DFT results

Task: estimate the r2SCAN meta-GGA result for Be12Cr (I4/mmm).
Answer: rms displacement of Cr along c at 298 K 0.057 Å, rms displacement of Cr perpendicular to c at 298 K 0.061 Å, rms displacement of Be along c at 298 K 0.077 Å and rms displacement of Be perpendicular to c at 298 K 0.074 Å

Q: What does r2SCAN+rVV10 give for CrAgTe2 (R3m)?
A: The linear strain along a (%) per 1% increase in volume is 0.42 and the Δc/c_0 in percent at a ΔV/V_0 of 1% is 0.16.

Q: What does r2SCAN+rVV10 give for TeSe5 (C2) (at T = 300 K)?
A: The a-axis lattice thermal conductivity is 0.82 W m-1 K-1, the lattice thermal conductivity along the b axis is 0.96 W m-1 K-1 and the lattice thermal conductivity along the c axis is 2.9 W m-1 K-1.

Task: estimate the r2SCAN+SOC result for mobile electrons in TaCu3Se3S (R3m).
Answer: Seebeck coefficient α for a doping density of 1e+18/cm³ at room temperature -632 uV/K, Seebeck coefficient α for a doping density of 1e+19/cm³ at room temperature -434 uV/K, Seebeck coefficient α for a doping density of 1e+20/cm³ at room temperature -240 uV/K and Seebeck coefficient α for a doping density of 1e+21/cm³ at room temperature -78 uV/K

Q: What does r2SCAN+SOC give for electrons in RbCO2N5 (Cc) (remark: The electrons are so heavy that they may hop rather than move in bands, which the calculation assumes)?
A: The Seebeck coefficient α for a doping density of 1e+18/cm³ at room temperature is -797 uV/K, the Seebeck coefficient α for a doping density of 1e+19/cm³ at room temperature is -599 uV/K, the Seebeck coefficient α for a doping density of 1e+20/cm³ at room temperature is -400 uV/K and the Seebeck coefficient α for a doping density of 1e+21/cm³ at room temperature is -198 uV/K.

Task: estimate the r2SCAN+SOC result for Ga2InN3 (Cc) (remark: The undoped crystal's own electrons and holes change the coefficient by 10 μV/K or more up to 10¹⁸ per cm³ at 900 K, and the second set's often at heavier doping and lower temperature too. Those values hang on the gap, and on giving electrons and holes the same relaxation time. r2SCAN usually makes a gap too narrow. HSE06 gives these bands a gap of 1.92 eV).
Answer: intrinsic σ/τ along the most conductive axis at 900 K 0.0073 ×10¹⁸ per Ω m s, undoped electrical conductivity over relaxation time along the second principal axis at 900 K 0.0071 ×10¹⁸ per Ω m s and σ/τ (no doping, third principal direction, T = 900 K) 0.0070 ×10¹⁸ per Ω m s

Q: What does r2SCAN meta-GGA give for Ga3PSe3 (Pmn21) (at T = 300 K)?
A: The median group velocity v_g of the heat carriers in the most thermally resistive direction is 1.6 km s⁻¹ and the κ-weighted median phonon lifetime for transport along the least conductive direction is 44 ps.

Q: What does r2SCAN+SOC give for SnZnSbP (Cc) (remark: The undoped crystal's own electrons and holes change the coefficient by 10 μV/K or more up to 10¹⁸ per cm³ at 600 K and up to 10¹⁹ at 900 K, and the second set's often at heavier doping and lower temperature too. Those values hang on the gap, and on giving electrons and holes the same relaxation time. r2SCAN usually makes a gap too narrow. HSE06 gives these bands a gap of 0.91 eV)?
A: The intrinsic carrier density at room temperature is 7.6e+13 cm^-3, the intrinsic carrier density at 600 K is 6.9e+16 cm^-3 and the intrinsic carrier density at 900 K is 1.1e+18 cm^-3.